With r2SCAN+SOC, we obtain for Ag5Cu4 (Fmm2, No. 42) a DOS within ~0.2 eV of EF of 0.253 states/eV per atom.
With WC, we obtain for the (100) face of AuIn2Pd2 (P4/mbm, No. 127) (film thickness 11.1 Å) a DOS within ~0.2 eV of EF of 0.363 states/eV per atom.
With BEEF-vdW, we obtain for La6Ru2Zn (C2/m, No. 12) a DOS within ~0.2 eV of EF of 1.076 states/eV per atom.
With DFT-PBEsol, we obtain for a film with its surfaces parallel to the (100) planes of CaIrP (around 8 Å in thickness, indices relative to the ordered structure's axes) a DOS within ~0.2 eV of EF of 0.443 states/eV per atom.
Calculations on AuBa2Se (Pmmn, No. 59) with DFT-HSE06 yield a DOS within ~0.2 eV of EF of 0.421 states/eV per atom.
With vdW-DF3-opt1, we obtain for the (001) face of CaF6In (Fm-3m, No. 225) (film thickness 4.3 Å) a DOS within ~0.2 eV of EF of 2.543 states/eV per atom.
Calculations on the (11-20) face of AlRu4Ta3 (R-3m, No. 166) (film thickness 10.9 Å) with TM yield a DOS within ~0.2 eV of EF of 0.525 states/eV per atom.
With DFT-PBEsol, we obtain for V5Ga3 (I-4m2) a DOS within ~0.2 eV of EF of 0.653 states/eV per atom, a VRH shear modulus G of 57.44 GPa, a Young's modulus (Voigt–Reuss–Hill average) of 155.1 GPa, a c11 of 209.6 GPa, a c12 of 189.4 GPa and a c13 of 127.3 GPa.
With DFT-PBEsol, we obtain for the (001) surface of Ba4PoI4 (C2/m) (10.4 Å film) a DOS within ~0.2 eV of EF of 0.433 states/eV per atom.
Calculations on the (100) face of Cu3Ni (I4/mmm, No. 139) (film thickness 5.3 Å) with r2SCAN+rVV10 yield a DOS within ~0.2 eV of EF of 0.619 states/eV per atom.
Calculations on the (110) face of RuTiV2 (F-43m, No. 216) (film thickness 6.4 Å) with DFT-r2SCAN yield a DOS within ~0.2 eV of EF of 1.358 states/eV per atom.
Calculations on a film with its surfaces parallel to the (100) planes of GeHfTe (around 10 Å in thickness) with DFT (LDA) yield a DOS within ~0.2 eV of EF of 0.332 states/eV per atom.
Calculations on the (100) face of Nb2Si (I4/mcm, No. 140) (film thickness 9.2 Å) with r2SCAN+SOC yield a DOS within ~0.2 eV of EF of 0.781 states/eV per atom.
Calculations on the (100) surface of Ni3CuAl2 (Cmmm) (3.5 Å film) with DFT (LDA) yield a DOS within ~0.2 eV of EF of 0.740 states/eV per atom.
Calculations on the (010) face of Al5GaNi6 (Cmmm, No. 65) (film thickness 6.1 Å) with DFT-PBEsol (remark: doubtful) yield a DOS within ~0.2 eV of EF of 0.483 states/eV per atom.
With DFT-HSE06, we obtain for the (10-10) surface of Ti2InN (P63/mmc) (13.2 Å film) a DOS within ~0.2 eV of EF of 0.487 states/eV per atom.